Computed values

HfSeH2 (space group R-3m, no. 166), -3% biaxial strain in the (0001) plane by rVV10 -> volume 12.5 Å^3/atom
SrMg2P2 (space group P-3m1, no. 164) by PBEsol on HSE06 bands + SOC -> direction-averaged μ_e at 300 K 87.59 cm2/V·s, in-plane (basal) electron mobility at 300 K 115.5 cm2/V·s, electron mobility (∥ c, 300 K) 31.67 cm2/V·s, Tr(μ_h)/3 at T = 300 K 49.89 cm2/V·s, basal-plane hole mobility at 300 K 53.24 cm2/V·s, c-axis hole mobility at 300 K 43.20 cm2/V·s
half-Heusler ZrIrAs (space group F-43m, no. 216) by PET-OMat-S (machine-learned potential) -> average κ_L at 300 K 9.862 W m-1 K-1, direction-averaged lattice contribution to the thermal conductivity at 300 K with every element isotopically pure 10.06 W m-1 K-1
ordered Sc0.25Ga0.25Al0.5N (space group Cm, no. 8), -1% uniaxial strain along [001] by PBEsol -> calculated energy gap 3.03 eV